First-principles data

A neutral Cs vacancy (next to 7 Au) in Cs4Au3Ag in Pmm2 (32-atom cell, from the pure elements) was studied in SevenNet-l3i5+D3(BJ) (machine-learned potential) (remark: doubtful: it relaxed to a cell whose proportions differ from the given one's by over 8%), where its energy of formation equals 0.94 eV.
Within mBEEF, a neutral platinum-on-hafnium antisite defect in cubic PdPtHfMg in F-43m, No. 216 (32-atom host supercell, chemical potentials taken from the elemental phases) (remark: doubtful: it includes the strain energy of another functional's geometry) is found to have an energy of formation of 1.72 eV.
Within DFT (PBEsol), a neutral germanium-site vacancy (site 2 of 2) in triclinic ScGeSbTe4 in P1, No. 1 (28-atom host supercell, chemical potentials taken from the elemental phases) is found to have an energy of formation of 0.59 eV.
A neutral arsenic-on-tellurium antisite defect (site 2 of 2) in rhombohedral TlAsTe2 in R3m, No. 160 (28-atom host supercell, chemical potentials taken from the elemental phases) was studied in HSE06 hybrid DFT (remark: doubtful: it includes the strain energy of another functional's geometry), where its energy of formation equals 0.87 eV.
A neutral sulfur-site vacancy (site 4 of 5) in monoclinic Ti2Hf2S5Se3 in Pm, No. 6 (24-atom host supercell, chemical potentials taken from the elemental phases) was studied in SevenNet-0+D3(BJ) (machine-learned potential), where its energy of formation equals 2.97 eV.
Within DFT (PBEsol), a neutral niobium-site vacancy (site 1 of 3) in monoclinic Nb2TaC3 in C2/m, No. 12 (36-atom host supercell, chemical potentials taken from the elemental phases) is found to have an energy of formation of 4.72 eV.
Within DFT (PBEsol), a neutral tellurium-site vacancy (site 3 of 5) in tetragonal La4AsTe7 in P-4m2, No. 115 (24-atom host supercell, chemical potentials taken from the elemental phases) (remark: doubtful) is found to have an energy of formation of 0.38 eV.
Within DFT-LDA, a neutral hafnium-site vacancy in cubic Zr2Hf6N in Fm-3m, No. 225 (36-atom host supercell, chemical potentials taken from the elemental phases) (remark: doubtful: it includes the strain energy of another functional's geometry) is found to have an energy of formation of 2.89 eV.
A neutral selenium-site vacancy (site 1 of 2) in tetragonal Sc4GeSe3 in I4/mmm, No. 139 (32-atom host supercell, chemical potentials taken from the elemental phases) was studied in HSE06 hybrid DFT (remark: doubtful: it includes the strain energy of another functional's geometry), where its energy of formation equals 4.07 eV.
A neutral W vacancy (site 1 of 3) in TaW5Mo2 in Pbam (32-atom cell, from the pure elements) was studied in MS-B86bl (remark: doubtful: it includes the strain energy of another functional's geometry), where its energy of formation equals 4.23 eV.
Within r2SCAN meta-GGA, neutral interstitial zirconium in hexagonal Zr6HfSc in P-6m2, No. 187 (24-atom host supercell, chemical potentials taken from the elemental phases) is found to have an energy of formation of 2.92 eV.
Within BLYP, a neutral hydrogen-site vacancy (site 2 of 2) in rhombohedral HfSeH2 in R3m, No. 160 (32-atom host supercell, chemical potentials taken from the elemental phases) (remark: doubtful: it includes the strain energy of another functional's geometry) is found to have an energy of formation of 0.22 eV.